Computed values

Sc<sub>3</sub>Zn<sub>2</sub>Ga (P-3m1, no. 164), neutral nitrogen in an interstitial position, 36-atom simulation cell
functional: PBEsol
electronic density of states near the Fermi level (within about 0.4 eV): 0.683 states/eV per atom

SnZrGe<sub>2</sub>O<sub>7</sub> (C2, no. 5), neutral vacant germanium site, 33-atom simulation cell
functional: ωB97X
calculated maximum gap around the Fermi energy: 7.882 eV
calculated HOMO-LUMO gap: 7.882 eV

Sr<sub>3</sub>Mg<sub>2</sub>Zn<sub>7</sub> (C2/m, no. 12)
functional: HSEsol
electronic density of states near the Fermi level (within about 0.4 eV): 0.429 states/eV per atom

Ga<sub>4</sub>AlAsSb<sub>4</sub> (Cm, no. 8)
functional: r2SCAN
mean atomic volume: 28 Å^3/atom

PtAu<sub>3</sub> (I4/mmm, no. 139)
functional: PET-OMAD-S (machine-learned potential)
mean atomic volume: 16 Å^3/atom

Rb2Cs2Au8As3P (C222)
functional: PBEsol
mean atomic volume: 33 Å^3/atom

cubic CaSiO3 perovskite (Pm-3m), Pd substituting for Ca, 12.5% Pd
functional: PBEsol
total spin moment m<sub>s</sub> of the cell: 2 Bohr magnetons
max. atomic spin moment m<sub>s</sub>: 1.198 Bohr magnetons

W<sub>3</sub>B<sub>2</sub> (P4/mbm, no. 127), substitutional phosphorus impurity at the boron site, 1/12 substitution
functional: r2SCAN+SOC
remark: doubtful: it includes the strain energy of another functional's geometry
substitution energy: 1.7 eV

In<sub>2</sub>GaTeSe<sub>2</sub>, neutral vacant indium site (site 1 of 4) in a sheet, 36-atom simulation cell
functional: HSE06
remark: doubtful
ionization energy: 5.5 eV

Ga<sub>3</sub>AlSe<sub>4</sub> (P3m1, no. 156), substitutional bismuth impurity at the selenium site (site 5 of 8), 1/24 substitution
functional: PBEsol+D3(BJ)
remark: doubtful: it includes the strain energy of another functional's geometry
substitution energy: 2.2 eV

In3GaTeSe2S (Pm)
functional: HSE06+D3(BJ)
remark: doubtful: it includes the strain energy of another functional's geometry
In<sub>4</sub>TeSe<sub>2</sub>S–Ga<sub>4</sub>TeSe<sub>2</sub>S mixing energy (Pm endmembers as reference): -1.401 meV per atom

hexagonal ZnIn<sub>2</sub>S<sub>4</sub> (P-3m1, no. 164), substitutional chlorine impurity at the sulfur site (site 1 of 4), 1/24 substitution
functional: r2SCAN+D3(BJ)
a: 3.901 angstrom
lattice constant c: 24.70 angstrom
average distance from the impurity site to the 3 nearest atoms: 2.731 angstrom
relative change in mean atomic volume: 0.694 %

NiAs-type NbS (P6<sub>3</sub>/mmc, no. 194), (11-20) slab, 6.5 Å thin film
functional: SG4
remark: doubtful: it includes the strain energy of another functional's geometry
γ<sub>surf</sub>: 1.3 J/m²

calcium titanate-type MgAl<sub>2</sub>O<sub>4</sub>, substitutional sulfur impurity at the oxygen site (next to 4 Al), dopant: S, 4.17%
functional: evGW0@PBEsol
calculated maximum gap around the Fermi energy: 7.101 eV
calculated HOMO-LUMO gap: 7.101 eV

InNiBi (F-43m, no. 216)
functional: PBEsol
electronic density of states near the Fermi level (within about 0.4 eV): 0.458 states/eV per atom

Zn2STe (R3m), (11-20) surface, 6.1 Å film
functional: r2SCAN
E<sub>vac</sub> − E<sub>CBM</sub>: 3.5 eV

B3 BeTe
functional: r2SCAN
calculated E<sub>g</sub>: 2.4 eV
experiment: band gap = 2.8 eV (zinc blende, 300 K, indirect, optical reflection)

Mg<sub>3</sub>Zn<sub>5</sub>S<sub>3</sub>O<sub>2</sub>SeTe<sub>2</sub> (Pmm2, no. 25)
functional: MACE-MPA-0 (machine-learned potential)
remark: doubtful: the cell and its end members may not have kept one structure
Zn<sub>8</sub>S<sub>3</sub>O<sub>2</sub>SeTe<sub>2</sub>–Mg<sub>8</sub>S<sub>3</sub>O<sub>2</sub>SeTe<sub>2</sub> mixing energy (Pmm2 endmembers as reference): -24.79 meV per atom

ilmenite-type ZnGeO<sub>3</sub>, substitutional cobalt impurity at the germanium site, 1/8 substitution
functional: PBEsol
remark: doubtful
substitution energy: 2.7 eV

Hg2Zn2S3Te (Pm), Br substituting for Te (next to 3 Hg and 1 Zn), 1 in 4
functional: r2SCAN+D4
substitution energy: -0.5 eV

Rb<sub>2</sub>P<sub>3</sub> (Fmmm, no. 69), neutral vacant phosphorus site (site 2 of 2), 30-atom simulation cell
functional: DD-r2SCANH
calculated HOMO-LUMO gap: 1.331 eV
total spin moment m<sub>s</sub> of the cell: 1 Bohr magnetons
max. atomic spin moment m<sub>s</sub>: 0.267 Bohr magnetons

stannite Cu<sub>2</sub>HgGeTe<sub>4</sub>
functional: HSE06
calculated smallest direct gap: 0.367 eV

CdGaSbTe (R3m, no. 160)
functional: HSE06
formation energy per atom: -0.4 eV per atom

TaCu<sub>2</sub>Zn<sub>3</sub> (P4/mmm, no. 123), (110) slab, 6.0 Å thin film
functional: LDA
electronic density of states near the Fermi level (within about 0.2 eV): 0.575 states/eV per atom

Cs2Mg2Zn6AsP5 (Fmm2)
functional: r2SCAN
conduction-band effective mass: 0.25 m0

Co2Cu5 (R-3m), Ga substituting for Co, 25% Ga
functional: r2SCAN
electronic density of states near the Fermi level (within about 0.4 eV): 0.444 states/eV per atom
degree of spin polarisation around E<sub>F</sub>: -37.35 %
total spin moment m<sub>s</sub> of the cell: 5.392 Bohr magnetons
max. atomic spin moment m<sub>s</sub>: 1.912 Bohr magnetons

Ca<sub>2</sub>Y<sub>3</sub>S<sub>6</sub> (C2/m, no. 12), neutral xenon in an interstitial position, 33-atom simulation cell, with respect to the elemental phases
functional: PBEsol
formation energy E<sub>f</sub>: 3.7 eV

In5Ga2P5As2 (Cm)
functional: HSE06
calculated maximum gap around the Fermi energy: 0.916 eV
calculated HOMO-LUMO gap: 0.916 eV

TaRu2RhAl2 (P4mm)
functional: r2SCAN
electronic density of states near the Fermi level (within about 0.4 eV): 0.537 states/eV per atom

Sr<sub>3</sub>Mg<sub>2</sub>In<sub>9</sub> (C2/m, no. 12), substitutional silicon impurity at the indium site (8-fold site), 1/18 substitution
functional: r2SCAN+rVV10
substitution energy: 1.0 eV

Heusler TaCo<sub>2</sub>Ga
functional: r2SCAN
electronic density of states near the Fermi level (within about 0.4 eV): 0.217 states/eV per atom
degree of spin polarisation around E<sub>F</sub>: 88.24 %
max. atomic spin moment m<sub>s</sub>: 1.151 Bohr magnetons

Co2AgCu2Al5 (Cm), (010) surface, 8.0 Å film
functional: HSE06
electronic density of states near the Fermi level (within about 0.2 eV): 0.275 states/eV per atom